Computed values

1. interstitial H in a-InGaZnO4 cooled at a rate of 270 K ps⁻¹, model 8 (168 atoms/cell): DD-PBE0 + transition-state theory with r2SCAN prefactors (remark: a learned potential made the glass; the activation energy is too high, to judge by measurements; the highest saddle's energy is only estimated) log10 defect diffusivity (cm²/s), 100 °C, EF at conduction band minimum, trapping at q = -1 -18.5, log10 defect diffusivity (cm²/s), 200 °C, EF at conduction band minimum, trapping at q = -1 -14.9, log10 defect diffusivity (cm²/s), 300 °C, EF at conduction band minimum, trapping at q = -1 -12.5, log10 defect diffusivity (cm²/s), 400 °C, EF at conduction band minimum, trapping at q = -1 -10.9